Computed values

At the transition-state theory on rev-vdW-DF2//r2SCAN+rVV10 (no better than guessing on published processes) level, the initial uptake of dicarbonyl(cyclopentadienyl)cobalt with no inhibitor on bare Ru(0001) versus methylated amorphous SiO2 (SiOCH model) with 2.8 Si-CH3 per nm² and 1.4 OH per nm² (p_precursor = 10 Pa) (remark: this method missed its lab check on sticking probabilities; first steps on ideal surfaces, not a film's selectivity; one patch of a glass that a learned potential made; the slab may have a lower form; this approach missed its lab check on selectivity; uptake on Ru(0001) may be too high) shows a log10 of the relative uptake rate on Ru(0001) versus SiOCH at 150 °C of 18.3, a log10 of the relative uptake rate on Ru(0001) versus SiOCH at 250 °C of 15.6 and a log10 of the relative uptake rate on Ru(0001) versus SiOCH at 350 °C of 13.8.